[optB86b-vdW] Na2TlCl3 (space group Pmc2_1): calculated energy gap = 3.29 eV
[r2SCAN+U] CaNiCrO(PO4)2 (space group Pnma): calculated energy gap = 1.10 eV